Ca3O2 (P-3m1)
functional: r2SCAN+rVV10
plasmonic FOM (−Re ε/Im ε) at 633 nm: 0.00
reflectance at 633 nm: 29 %
luminous transmittance in daylight (10 nm film): 84 %
variation of reflectance R with polarisation at 633 nm: 12 points

FeCoAlSi (F-43m, cubic)
functional: r2SCAN
plasmonic FOM (−Re ε/Im ε) at 633 nm: 0.00
reflectance at 633 nm: 49 %
intermediate-to-maximum principal plasma frequency ratio: 0.79

CaSiBr (P-3m1, trigonal)
functional: r2SCAN+rVV10
plasmonic FOM (−Re ε/Im ε) at 633 nm: 0.00
reflectance at 633 nm: 26 %

antiperovskite Y3InC
functional: r2SCAN
plasmonic FOM (−Re ε/Im ε) at 633 nm: 0.00
reflectance at 633 nm: 45 %
luminous transmittance in daylight (10 nm film): 28 %
variation of reflectance R with polarisation at 633 nm: 0 points
average interband ε_2 from 800 to 2500 nm: 16.2
mean absorption cross section per unit volume of a small sphere in water at wavelengths from 700 to 1350 nm: 4.4 μm² per μm³